Computed values

trigonal Ni₂Ga₂Ge [No. 164] was studied in r2SCAN, where its magnetic moment equals 0.00 μB/atom.
Within r2SCAN+rVV10, CdP2H6I2 [C2/m] is found to have a magnetic moment of 0.00 μB/atom.
Within optB86b-vdW, trigonal tin diselenide [No. 165] is found to have a magnetic moment of 0.00 μB/atom.
monoclinic LaYAl₂O₆ [No. 11] was studied in r2SCAN, where its magnetic moment equals 0.00 μB/atom.
CsLuSe2 [P63/mmc] was studied in r2SCAN+rVV10, where its magnetic moment equals 0.00 μB/atom.
Within PBE, tetragonal Li₂BN₂ [No. 139] is found to have a magnetic moment of 0.20 μB/atom.
hexagonal Ca₃CrN₃H [No. 176] was studied in r2SCAN+rVV10, where its magnetic moment equals 0.00 μB/atom.
Within r2SCAN, BiScGeTe4 [P21/m] is found to have a magnetic moment of 0.00 μB/atom.
Within PBEsol, hexagonal SrAlSi [No. 194] is found to have a magnetic moment of 0.00 μB/atom.
K2NiF4-type strontium orthotitanate was studied in r2SCAN, where its magnetic moment equals 0.00 μB/atom.
Within r2SCAN+D4, Cu2ZnHfTe4 [I-42m] is found to have a magnetic moment of 0.00 μB/atom.
orthorhombic zirconium disilicide [No. 63] was studied in r2SCAN, where its magnetic moment equals 0.00 μB/atom.
tetragonal MgNiGa₅ [No. 123] was studied in r2SCAN, where its magnetic moment equals 0.00 μB/atom.
La2Pr2O4Se3 [Amm2] was studied in HSE06 (remark: 4f moments left out), where its magnetic moment equals 0.00 μB/atom.
Within r2SCAN, trigonal Cs₃AcAsO₃(AsO₄) [No. 156] is found to have a magnetic moment of 0.00 μB/atom.
monoclinic Bi₂MgS₄ [No. 12] was studied in r2SCAN, where its magnetic moment equals 0.00 μB/atom.
Within r2SCAN, TiNb3S6 [P6322] is found to have a magnetic moment of 0.00 μB/atom.
Within r2SCAN, monoclinic ScSbO₄ [No. 13] is found to have a magnetic moment of 0.00 μB/atom.
monoclinic Cu₃GeS₃Br [No. 6] was studied in r2SCAN, where its magnetic moment equals 0.00 μB/atom.
Within PBE, tetragonal BaLaSi [No. 129] is found to have a magnetic moment of 0.00 μB/atom.
Within r2SCAN, NaIrS2 [R-3m] is found to have a magnetic moment of 0.00 μB/atom.
cubic ThAuPb [No. 216] was studied in r2SCAN, where its magnetic moment equals 0.00 μB/atom.
tetragonal Th₂GeS [No. 129] was studied in PBE, where its magnetic moment equals 0.00 μB/atom.
orthorhombic TlVO₂(TeO₃) [No. 33] was studied in r2SCAN, where its magnetic moment equals 0.00 μB/atom.